First-principles data

HSE06 on r2SCAN geometries run on amorphous InGaZnO4, O atom (neighbours Ga at 1.81 Å (which has 3 O), Zn at 2.01 Å (4 O), In at 2.11 Å (5 O); 4.11 Å from the defect) at an O vacancy holding one H (charge 0; as H on metal; the missing O was bonded to 1 Ga and 2 Zn; nearest metals Zn at 1.9 Å, Ga at 1.9 Å, Zn at 2.2 Å, Ga at 2.8 Å and Zn at 2.9 Å) (remark: a learned potential made the glass; the structure isn't a minimum in HSE06; this form is never the stable one in HSE06) finished: net s spin on the atom (in its PAW sphere) = 0.005 electrons, net p spin on the atom (in its PAW sphere) = 0.067 electrons
HSE06 on r2SCAN geometries run on amorphous Ga2O3, O atom (neighbours Ga at 1.91 Å (which has 5 O), Ga at 2.02 Å (6 O), Ga at 2.33 Å (5 O); H at 0.996 Å; 1.0 Å from the defect) at interstitial H (charge 0; as a hydroxyl; nearest metals Ga at 2.1 Å, Ga at 2.5 Å, Ga at 2.6 Å, Ga at 3.0 Å and Ga at 3.0 Å) (remark: a learned potential made the glass; it may ionize in a larger cell; this form is never the stable one in HSE06) finished: net s spin on the atom (in its PAW sphere) = 0.014 electrons, net p spin on the atom (in its PAW sphere) = 0.054 electrons
HSE06 on r2SCAN geometries run on a-In-Ga-O (cation ratio In:Ga = 1:1), In atom (neighbours O at 2.07, 2.15, 2.16 and 2.44 Å; nearest metal Ga at 3.32 Å; 2.15 Å from the defect) with the most spin in its sphere at an O vacancy (charge +1; the missing O was bonded to 2 In and 1 Ga; nearest metals In at 2.1 Å, In at 2.3 Å, Ga at 3.3 Å, In at 3.4 Å and In at 3.6 Å) (remark: a learned potential made the glass; it may ionize in a larger cell; this form is never the stable one in HSE06) finished: net s spin on the atom (in its PAW sphere) = 0.175 electrons, net p spin on the atom (in its PAW sphere) = 0.062 electrons, net d spin on the atom (in its PAW sphere) = 0.000 electrons
DFT (r2SCAN) run on amorphous In-Zn oxide (In:Zn = 1:1), Zn atom (neighbours O at 1.89, 1.97, 2.07 and 2.10 Å; H at 1.76 Å; nearest metal In at 3.00 Å; 1.76 Å from the defect) at interstitial H (charge 0; as H on metal; nearest metals Zn at 1.8 Å, Zn at 1.8 Å, In at 2.9 Å, In at 3.0 Å and Zn at 3.2 Å) (remark: a learned potential made the glass; the structure isn't a minimum in HSE06; this form is never the stable one in HSE06) finished: net s spin on the atom (in its PAW sphere) = -0.006 electrons, net p spin on the atom (in its PAW sphere) = 0.004 electrons, net d spin on the atom (in its PAW sphere) = 0.075 electrons